Formula, Symmetry, System, Functional, Remark, Formation energy [eV per atom]
monoclinic InGa₄Al₃Sb₈, Pm, -, DFT-PBE, doubtful: it includes the strain energy of another functional's geometry, -0.1
monoclinic TaSnS₂Se₂, Pm, -, r2SCAN+D3(BJ), -, -0.8
tetragonal Si₂CO₂, I4̄m2, "isolated sheet, 1 layer thick", r2SCAN+rVV10, doubtful: it includes the strain energy of another functional's geometry, -1.7
GeSb2Se4, R3m, -, DFT (LDA), doubtful: it includes the strain energy of another functional's geometry, -0.3
tetragonal Mg₂Ir₅CoB₂, P4/mbm, -, PET-OMat-S (machine-learned potential), -, -0.4
Ga4AlPAs4, Imm2, -, PET-OMat-S (machine-learned potential), -, -0.4
monoclinic Th₃B₂C₃, P2/m, -, DFT-r2SCAN, doubtful: it includes the strain energy of another functional's geometry, -0.6
monoclinic Ti₅NbN₆, C2/m, -, DFT-PBEsol, -, -1.8